DFT results

BaScReO6 (P312) was studied in r²SCAN shifted to the HSE06 gap, where its direct absorption onset at α = 1 μm⁻¹ equals 3.93 eV, its computed energy difference ΔE (absorption onset minus band gap) equals 0.32 eV, its direct absorption onset at α = 10 μm⁻¹ equals 4.24 eV, its linear absorption coefficient (direct transitions, 589 nm) equals 0.00 per μm and its maximum theoretical PV efficiency for a 0.5-micrometer-thick absorber (direct absorption only) equals 0.2 %.